First-principles data

crystal & space group & system & method & remark & defect–dislocation interaction energy, attraction counted as positive, Fermi energy 0.34 eV above the valence band edge [eV] & defect–dislocation interaction energy, attraction counted as positive, Fermi energy 1.66 eV above the valence band edge [eV] \\
\hline
SiC (silicon carbide) & F4̄3m, No. 216 & vacancy on the Si sublattice at the C core of the Lomer edge dislocation, Burgers vector 1/2⟨110⟩, line along ⟨110⟩, glide plane (001), core structure: 5/7 ring, one defect per 12.3 Å of line & r2SCAN meta-GGA & this method missed its lab check in Si; the crystal between the cell's cores is strongly sheared; a neighbour fills the vacancy at the core or in the bulk & 2.36 & 3.39 \\